Computed values

| Formula | Symmetry | System | Theory | Remark | Result |
|---|---|---|---|---|---|
| MoNbN₂ | No. 44 | - | MACE-MPA-0 (machine-learned potential) | - | lowest optical phonon frequency at Γ (imaginary shown as negative) 153.3 cm-1 |
| Zr₂Ba₂N₃F₃ | No. 115 | - | PET-MAD-S 1.6+D3(BJ) (machine-learned potential) | - | lowest optical phonon frequency at Γ (imaginary shown as negative) 15.53 cm-1 |
| cubic SrTiO3 | Pm-3m | +1.5% uniaxial strain along [111], other dimensions held | DFT (PBEsol) | doubtful | lowest optical phonon frequency at Γ (imaginary shown as negative) -126.2 cm-1 |
| Ga₃YSc₂N₆ | No. 8 | - | MACE-MPA-0 (machine-learned potential) | - | lowest optical phonon frequency at Γ (imaginary shown as negative) -164.3 cm-1 |
| ZnBeSeTe | No. 160 | - | DFT (PBEsol) | - | lowest optical phonon frequency at Γ (imaginary shown as negative) 61.06 cm-1 |
| Al₂GaInN₄ | No. 82 | +2.4% uniaxial strain along [100], other dimensions held | DFT-LDA | - | lowest optical phonon frequency at Γ (imaginary shown as negative) 179.0 cm-1; one-third of the trace of the high-frequency dielectric tensor 5.606; long-wavelength refractive index n∞ averaged over polarisation directions 2.368 |
| layered hexagonal AlN | No. 194 | - | DFT (PBE) | doubtful | lowest optical phonon frequency at Γ (imaginary shown as negative) 232.7 cm-1 |
| Sc5InN6 | P2/m | +2% uniaxial strain along [010], other dimensions held | DFT (PBE) | - | lowest optical phonon frequency at Γ (imaginary shown as negative) 112.7 cm-1 |
| ordered ZnS₀.₇₅Se₀.₂₅ | No. 156 | - | DFT (PBEsol) | - | lowest optical phonon frequency at Γ (imaginary shown as negative) 45.81 cm-1; one-third of the trace of the high-frequency dielectric tensor 6.347; long-wavelength refractive index n∞ averaged over polarisation directions 2.519 |
| TlInPt | No. 216 | - | PET-OMAD-S (machine-learned potential) | - | lowest optical phonon frequency at Γ (imaginary shown as negative) 108.0 cm-1 |
| GeTi3O8 | P312 | -4.5% uniaxial strain along [0001] | GFN1-xTB (tight binding) | - | lowest optical phonon frequency at Γ (imaginary shown as negative) -79.78 cm-1 |
| Sc₂CuNaTe₄ | No. 123 | - | PET-OMAD-S (machine-learned potential) | - | lowest optical phonon frequency at Γ (imaginary shown as negative) -63.22 cm-1 |